Simulation summary

W(110) with 0.9 Br per nm² on its terrace, etch step *WBr2 + *Br → WBr3(g) (the W is an adatom, and takes Br from the terrace), 1.13 nm² cell by r2SCAN+rVV10 -> W-Br distance at the transition state (a bond that the reaction forms) 2.62 Å, W-Br distance at the transition state (a bond that the reaction breaks, shorter of two) 3.95 Å, W-Br distance at the transition state (a bond that the reaction breaks, longer of two) 5.41 Å, lower bound on the transition state's imaginary frequency 66 cm-1